Simulation summary

According to B3LYP-D4/C-PCM, the intermediate state in Sn-O bond cleavage by HCl(aq) in SnO modeled as the cluster Sn(OH)-OSnOH (3 further explicit waters, etchant at 1 mol/L, its parts already together, a path on which the metal first binds the new group; at this point: with the bond whole and a new group other than water on the metal) has a Sn–O distance to the leaving group of 2.198 Å, a tin–chlorine distance in the new bond of 2.584 Å and a ∠(new ligand–central atom–leaving group) of 90 degrees.
According to B3LYP-D4/C-PCM, the transition state in the aqueous cleavage of the Sn-O bond of Sn(OH)3-OSn(OH)3 (a cluster model of SnO2) by acid hydrolysis with H3O⁺ (4 further explicit waters, etchant at 1 mol/L, hydrolysis; at this point: Sn-O breaks and 2 H transfers) has a Sn–O distance to the leaving group of 2.498 Å and an absolute value of the imaginary frequency of 649 cm⁻¹.
According to B3LYP-D4/C-PCM, intermediate IM2 in the Sn-O bond-breaking reaction of HF2⁻(aq) with the SnO2 model cluster Sn(OH)F2-OSn(OH)3 (3 further explicit waters, etchant at 1 mol/L, a path on which the metal first binds the new group; at this point: with the bond whole and a new group other than water on the metal) has a Sn–O distance to the leaving group of 2.120 Å.
According to B3LYP-D4/C-PCM, intermediate IM2 in the attack of HF on Sn(OH)3-OSn(OH)3 (a molecular model of SnO2) leading to Sn–O cleavage in water (6 further explicit waters, etchant at 1 mol/L, a path on which the metal first binds the new group; at this point: with the bond whole and a new group other than water on the metal) has a Sn–O distance to the leaving group of 2.516 Å, a tin–fluorine distance in the new bond of 2.007 Å and a ∠(new ligand–central atom–leaving group) of 177 degrees.